First-principles data

1. AgMg2AlTe4 (space group I-42m), electrons: r2SCAN + spin-orbit coupling maximum power factor per unit relaxation time (PF/τ) at 300 K 13 ×10¹⁰ W/(m K² s), maximum power factor per unit relaxation time (PF/τ) at 600 K 38 ×10¹⁰ W/(m K² s), maximum power factor per unit relaxation time (PF/τ) at 900 K 58 ×10¹⁰ W/(m K² s)